DFT results

crystal & system & method & remark & Bader charge of the attacked Na [e] & Bader charge of the leaving O [e] & Bader charge of the molecule's attacking H [e] & Bader charge of the transferred H [e] \\
\hline
Na2Si2O5 glass & reaction Na-O + H2 → Na-H + H-O of one molecule with one Na-O bond, typical Na–O bond of 2.24 Å, with 5 O around the attacked Na and 1 Si plus 3 Na on the leaving O, at angles of 86°, 116° and 120° to the bond, after reaction & r2SCAN+rVV10 & a learned potential made the glass; other bonds change too; the attacked bond doesn't fully break & 0.86 & -1.53 & -0.75 & 0.65 \\